{"formula": "amorphous InGaZnO4 (cooled at 3 K/ps)", "case": "O atom (bonded to 2 In and 3 Zn; to 2 In and 2 Zn without the defect; 3.75 Å from the defect) at interstitial H (charge +1; as a hydroxyl; nearest metals Zn at 2.4 Å, Zn at 2.5 Å, In at 2.6 Å, Ga at 2.9 Å and In at 3.0 Å)", "xc": "DFT-r2SCAN", "remark": "such values missed their lab check; a learned potential made the glass; includes a lasting rearrangement of the glass", "¹⁷O QCC (C_Q) [MHz]": 2.43, "EFG asymmetry parameter η": 0.50}